First-principles data

Crystal & Case & Method & Remark & Distance from the W solute to the nearest Ru atom [Å] & Distance from the W solute to the nearest Al atom [Å] & Bader charge of solute W [e] & Voronoi polyhedral volume of the W solute atom [Å3] \\
\hline
substitutional W on Al sites at the RuAl(110)/TiN(111) interface (Ti-terminated TiN) & most favorable segregation site, 1 solute per 1.64 nm², supercell with 13:21 surface cells, rotation angle 11.3°, in-plane strains in TiN of 1.7% and -1.2% & r2SCAN & an idealized interface, with no sites tried inside the TiN & 2.56 & 2.93 & 0.84 & 13.8 \\